crystal & case & method & mean length of its W-W bonds to the surface (before the kick) [Å] & length of its F-W bond to the surface (before the kick) [Å] & W-F bond length within the group (before the kick) [Å] & total Bader charge of the group (before the kick) [e] & Bader charge of the kicked W (before the kick) [e] & mean Bader charge of the W bonded to it (before the kick) [e] \\
\hline
initially bare W(110), then modified (added F: 1.2 per nm²) & recoil ejection of WF from the surface, kick along the outward normal to the group WF as a whole with ligands that it shared with its neighbours, which has 10 W-W and 1 F-W bonds to the surface and whose W lies 1.62 Å below the highest atom, 0.85 nm² cell at 0 K & DFT (r2SCAN) & 2.91 & 2.13 & 2.13 & -0.48 & 0.22 & 0.02 \\